## Ba$_{2}$Sn (space group Pnma)
r²SCAN results
net magnetic moment μ: 0.00 μB/atom

## KSCN (space group Pmn21)
r²SCAN results
net magnetic moment μ: 0.00 μB/atom

## CdNiBr$_{4}$ (space group R-3m)
r2SCAN+rVV10 results
remark: the magnetic order is undecided
net magnetic moment μ: 0.33 μB/atom

## RbI$_{3}$ (rubidium triiodide) (space group Cmcm)
rev-vdW-DF2 results
net magnetic moment μ: 0.00 μB/atom